Simulation summary

Crystal	System	Theory	Remark	⁶⁷Zn quadrupolar coupling constant C_Q [MHz]
InGaZnO4 in the amorphous phase	Zn atom (bonded to 4 O; to 5 O without the defect; 2.53 Å from the defect) at an O vacancy holding one H (charge +1; as H on metal; the missing O was bonded to 1 In, 1 Ga and 1 Zn; nearest metals Ga at 2.0 Å, In at 2.3 Å, Zn at 2.5 Å, Ga at 2.8 Å and Ga at 3.2 Å)	LAK on r2SCAN geometries	such values missed their lab check; a learned potential made the glass	47.1